crystal; space group; system; functional; remark; result
C8H10K2N2Zn; C2/c; (100) facet, terminated by a half layer of K over H, from the bulk band edges; hybrid DFT (HSE06); -; electron affinity χ 0.26 eV
ZrS2; P63mc; F on S's site, site 2a at 0 0 0.12, in the growth that favours it most; r²SCAN+rVV10 with HSE06 band edges; -; "formation energy E_f of the defect with charge +1 for a Fermi level at the top of the valence band -0.58 eV; formation energy E_f of the defect with charge 0 for a Fermi level at the top of the valence band 1.18 eV"
WYN3; P2_1/m; (10-1) facet, terminated by N over Y, from the bulk band edges; DFT (r2SCAN); -; electron affinity χ 3.10 eV
Sr3NF3; Pm-3m; (210) surface, ending in half a plane of SrF2 over Sr2NF, from the bulk band edges; hybrid DFT (HSE06); -; IP 2.79 eV
tetragonal yttrium orthotantalate; I4_1/a; point defect Ta_i, under the most favorable growth conditions for the defect; r²SCAN with HSE06 band edges; further charges may be stable; formation energy E_f of the defect with charge -1 for a Fermi level at the top of the valence band 10.10 eV
rock salt strontium monotelluride; -; (210) facet, terminated by SrTe over SrTe; r²SCAN+rVV10; -; surface energy σ 0.63 J/m²
SnPbTe2; R-3m; interchange of one Pb atom and one Sn atom, charge: 0; r²SCAN+rVV10; -; defect formation energy E_form of a closely spaced antisite pair 0.01 eV
hafnium zirconate; Pc; (V_Hf + V_O) complex, ordered arrangement of the alloy atoms; DFT (r2SCAN); "the host may rearrange around v_Hf–v_O(+1); the host may rearrange around v_Hf–v_O(0)"; (+/0) defect level above the top of the valence band 0.68 eV
Sc4C2F3; P-3m1; -; r²SCAN+rVV10; -; average volume per atom 12.9 Å³/atom
MoGd6O12; R-3; -; DFT (r2SCAN); -; formation energy per atom -3.45 eV atom⁻¹
Mo3InLiO8; P3m1; hole self-trapping; DFT (r2SCAN); -; "E_trap 0.43 eV; energy level above the valence band maximum 1.06 eV; lattice distortion energy 0.63 eV; hopping barrier 0.18 eV"
CaMg3C4O12; R32; point defect Ca_i; r²SCAN with HSE06 band edges; further charges may be stable; "unpaired electron count at charge +2 0.00; unpaired electron count at charge +1 1; unpaired electron count at charge 0 0.00"
CZSiS; Pmn2_1; point defect H_i; r²SCAN with HSE06 band edges; -; "(+/-) defect level above the top of the valence band 1.13 eV; (+/-) defect level below the bottom of the conduction band 1.54 eV"
Zn4P6N12Te; I-43m; (211) facet, terminated by a half layer of N over N, from the bulk band edges; hybrid DFT (HSE06); -; IP 7.29 eV
Y2CoS2O14Te2; P-1; (010) facet, terminated by O over O and OTe, from the bulk band edges; r²SCAN+U; -; electron affinity χ 3.29 eV
tetragonal strontium hafnium oxide; I4/mcm; point defect Ni_Hf; hybrid DFT (HSE06); The perfect crystal gains by a distortion that a defect or a carrier set off in another calculation, so it is probably unstable at 0 K, and these numbers are for the undistorted form; "(2-/3-) defect level above the top of the valence band 5.71 eV; (2-/3-) defect level below the bottom of the conduction band 0.01 eV"